First-principles data

Crystal  Symmetry  Case  Method  Result  experiment
As8 Ga1 In7  P2  germanium-for-arsenic substitution (Ge_As) (site 4 of 4), 1/16 substitution  PET-OMAD-S (machine-learned potential)  energy of substitution 0.96 eV  -
Cu8 Sc1 Sn3  P3m1  -  MS-PBEl  D(E) averaged from about 0.4 eV below to about 0.4 eV above EF 0.354 states/eV per atom  -
Au4InGa2  R-3m  (10-11) surface, 3.6 Å film  r2SCAN+SOC  work function Φ 4.52 eV  -
SiO2  P6322  Pd substituting for Si, 1 in 12  PBEsol  calculated maximum gap around the Fermi energy 3.676 eV; calculated E_gap (HOMO-LUMO) 0.000 eV  undoped SiO2 (amorphous, fused silica): band gap = 9.0 eV (298 K)
Ag2 Ba3 Sn2(001) surface  C2/m  film thickness 7.8 Å  HSE06  work function Φ 2.55 eV  -
Ge3 S2 Se2 Sn1(11-20) surface  R3m  film thickness 5.9 Å  HSE06  conduction band minimum below the vacuum level 3.96 eV  -
MgPbSSe  P2/m  -  PBEsol  volume per atom 23.0 Å3/atom  -
Rh5 W4 Zn1(110) surface  P4/mmm  film thickness 3.9 Å  HSE06  D(E) averaged from about 0.2 eV below to about 0.2 eV above EF 0.657 states/eV per atom  -
Cr1 Mn1 Nb1 W1  F-43m  neutral missing manganese atom (V_Mn), 32-atom supercell  SOGGA  D(E) averaged from about 0.4 eV below to about 0.4 eV above EF 0.582 states/eV per atom  -
Al4 Ga1 In3 Sb8  Pm  -  HISS  calculated maximum gap around the Fermi energy 1.202 eV; calculated E_gap (HOMO-LUMO) 1.202 eV  -
In1 Mn7 N2  P4/mmm  neutral missing nitrogen atom (V_N), 40-atom supercell, elemental reference states  r²SCAN  defect formation energy 2.11 eV  -
honeycomb layered Na3SbCo2O6  -  -  PBEsol+DMFT  maximum long-time d-shell magnetic moment in the paramagnetic phase 2.878 Bohr magnetons; instantaneous d-shell moment (maximum over sites) 2.900 Bohr magnetons  -